Computed values

compound	space group	case	functional	remark	result
amorphous-phase InGaZnO$_{4}$	-	In atom (bonded to 6 O; 3.70 Å from the defect) at interstitial H (charge -1; as H on metal; nearest metals In at 1.8 Å, Zn at 2.0 Å, Ga at 2.9 Å, Ga at 3.0 Å and Ga at 3.2 Å)	LAK on r2SCAN geometries	such values missed their lab check, which had only other elements; a learned potential made the glass; usually not the lowest form at this charge; includes a lasting rearrangement of the glass	¹¹⁵In NMR quadrupolar coupling parameter C_Q -139 MHz
gas-phase reaction Mo(CH2CHCH2)4 → Mo(CH2CHCH2)2 + CH2CHCH2CH2CHCH2	-	-	RPBE//PBE0-D3(BJ)	not checked against measurements; a ground state's spin is unsure	Δ$_{r}$H(298 K) 107.6 kJ/mol
gaseous TaCl2Br2	-	name: dibromodichlorotantalum	ωB97M-V without VV10//ωB97X-D3(BJ)	not checked against measurements	rotationally averaged electronic polarisability in the static limit 17.2 Å^3
wurtzite AlN with 8.33% Ca and 8.33% Ti on the cation sublattice	-	zero stress, one Al$_{40}$Ca$_{4}$Ti$_{4}$N$_{48}$ special quasirandom structure (SQS)	LDA	-	low-frequency dielectric constant for E ⊥ c, clamped cell 9.40; low-frequency dielectric constant for E ∥ c, clamped cell 11.88
GaAs	F-43m	slip by 1/6[11-2] on (111), in the glide set, under 2% tensile biaxial strain in the plane	PBEsol on r2SCAN geometries	not checked against measurements	unstable SFE with out-of-plane relaxation only 1188 mJ/m²; generalized stacking fault energy (GSFE) at the end of the slip path, relaxed only normal to the fault plane 59.6 mJ/m²
one added water molecule (whole or as two hydroxyls) in amorphous In-Ga-Zn oxide (In:Ga:Zn = 2:3:1)	-	Fermi level at the conduction band minimum, against water vapour	HISS	a learned potential made the glass; not checked against measurements, and a related check on crystals missed; without dispersion	standard deviation over sites beside voids of the formation energy (charge 0, as two hydroxyls) 0.50 eV; standard deviation over sites beside voids of the formation energy (charge 0, as a whole molecule) 0.20 eV
single Cu atom adsorbed on the Rh(111) surface at 1/4 ML Cl coverage	-	-	PBEsol	the same calculation in r2SCAN+rVV10 missed its lab check on metal adatoms; the adatom is metastable, as it's lower once it enters or rearranges the surface; the added element's arrangement is assumed	adatom binding energy relative to the free atom (negative = bound) -3.216 eV
amorphous In-Ga-Zn oxide (In:Ga:Zn = 5:1:3)	-	In atom (bonded to 5 O at 2.11 to 2.22 Å), defect-free, quenched sample 1	r2SCAN	such values missed their lab check, which had only other elements; a learned potential made the glass	¹¹⁵In NMR quadrupolar coupling parameter C_Q 180 MHz; η (EFG) 0.18